compound & symmetry & case & theory & result \\
\hline
Zn$_{2}$SeCl$_{2}$ & P$\bar{3}$m1 & fixed Zn$_{2}$SCl$_{2}$ cell & HSE06+D3 & min. optical phonon freq. at Γ (imag. as negative) 77.43 cm-1 \\
TiSiC2 & P-4m2 & - & PBEsol & ΔE$_{f}$ -0.05 eV atom⁻¹ \\
intermetallic NbPdGa & P$\bar{6}$m2 & - & PET-OMat-S (machine-learned potential) & min. optical phonon freq. at Γ (imag. as negative) 106.3 cm-1 \\
TiSb$_{2}$Rh$_{9}$ & P$\bar{3}$m1 & fixed TiV$_{2}$Rh$_{9}$ cell & r2SCAN & min. optical phonon freq. at Γ (imag. as negative) 96.01 cm-1 \\